Simulation summary

* intermetallic Ba₄Pt (space group Pm-3m, No. 221): optB88-vdW density of states N(E) averaged over approximately EF ± 0.2 eV 0.776 states/eV per atom
* ScTiMn2 (space group P4/mmm): vdW-DF-cx density of states N(E) averaged over approximately EF ± 0.2 eV 1.087 states/eV per atom, average band velocity magnitude at EF 2.931 10⁵ m/s, spin polarization near EF -72.57 %, maximum spin magnetic moment on a single atom 1.438 μB
* intermetallic Ni₂PdCuIn₂ (space group P-6m2, No. 187): r²SCAN density of states N(E) averaged over approximately EF ± 0.2 eV 0.467 states/eV per atom
* ordered SrZn₂Ge₀.₅Si₁.₅ (space group P-4m2, No. 115): PBEsol+D3 density of states N(E) averaged over approximately EF ± 0.2 eV 0.197 states/eV per atom
* titanium silicide (Ti₃Si) (space group Pmmn, No. 59): vdW-DF2 density of states N(E) averaged over approximately EF ± 0.2 eV 0.877 states/eV per atom
* GaSb (space group Fm-3m): OFR2 density of states N(E) averaged over approximately EF ± 0.2 eV 0.556 states/eV per atom, average band velocity magnitude at EF 11.27 10⁵ m/s
* intermetallic SrMgAg₄Sn₂ (space group R-3m, No. 166): OFR2 density of states N(E) averaged over approximately EF ± 0.2 eV 0.286 states/eV per atom
* calcium zinc arsenide (Ca₃Zn₂As₄) (space group C2/m, No. 12): GGA-PBEsol density of states N(E) averaged over approximately EF ± 0.2 eV 0.142 states/eV per atom, modulus of rigidity (Hill average) 34.82 GPa, polycrystalline Young's modulus (Hill) 86.57 GPa, ν_VRH 0.243, polycrystalline P-wave velocity 4.657 km s⁻¹, vt (polycrystal) 2.714 km s⁻¹